Calculations on NaMn(AsO4)(CO3) (P21) with hybrid DFT (HSE06) yield a calculated band gap of 3.54 eV.
With hybrid DFT (HSE06), we obtain for BaSrPdO4 (I4mm) a calculated band gap of 0.12 eV.
Calculations on K2PmSmTe4 (P2/m) with hybrid DFT (HSE06) (remark: 4f levels left out) yield a calculated band gap of 1.86 eV.
With DFT (r2SCAN), we obtain for Pd2Pt5Bi (Pbam) a calculated band gap of 0.00 eV.